Calculated properties

Within Boltzmann equation in r²SCAN, with V's mass set to 100, V3Mn2Fe (space group P-3m1) (temperature: 300, mass of: V, mass: 100.0) is found to have a mean width of the phonons, as a share of their frequency, at 300 K by the Boltzmann equation in r2SCAN, with one element's mass changed of 0.15 %, a share of the lattice thermal conductivity that is tunnelling between modes at 300 K by the Boltzmann equation in r2SCAN, with one element's mass changed of 0.27 %, a share of the heat-carrying phonons' scattering that is by four-phonon collisions at 300 K by the Boltzmann equation in r2SCAN, with one element's mass changed of 14.9 % and a free path beyond which half of the heat is carried at 300 K by the Boltzmann equation in r2SCAN, with one element's mass changed of 77.9 nm.